Calculated properties

CaPd2Sb (space group R-3m) was studied in HSE06 (remark: without LO-TO splitting), where its top zone-centre optical mode equals 199 1/cm.